With PBEsol on rescaled r²SCAN geometries, we obtain for H at a vacancy trap on the N sublattice of zirconium nitride (space group Fm-3m, no. 225) (remark: not checked against measurements) a common logarithm of the vacancy content per matrix atom that puts half of the H in H–vacancy complexes at 100 °C of -28.4, a common logarithm of the vacancy content per matrix atom that puts half of the H in H–vacancy complexes at 400 °C of -15.9 and a common logarithm of the vacancy content per matrix atom that puts half of the H in H–vacancy complexes at 800 °C of -10.2.